Formula  Space group  System  Theory  Surface energy [J/m2]
(111)-oriented Zr<sub>3</sub>CdO surface  Pm-3m, No. 221  -  r2SCAN meta-GGA  1.51
(100)-oriented AgTe<sub>3</sub> surface  Im-3m, No. 229  -  r²SCAN+rVV10  0.37
(110)-oriented SOF<sub>2</sub> surface  P2<sub>1</sub>/c, No. 14  -  r²SCAN+rVV10  0.13
(10-4)-oriented Cs<sub>2</sub>Ag surface  P2<sub>1</sub>/m, No. 11  -  r2SCAN meta-GGA  0.10
CdIn2SiAs4  I-42m  (110) surface  r²SCAN+rVV10  0.74
(310)-oriented zircon-type HfSiO<sub>4</sub> surface  -  -  r2SCAN meta-GGA  1.40
(10-1)-oriented LiCuO<sub>2</sub> surface  C2/m, No. 12  -  r²SCAN+U  0.31
(11-1)-oriented MnFeAs<sub>2</sub> surface  C2/m, No. 12  -  r2SCAN meta-GGA  0.69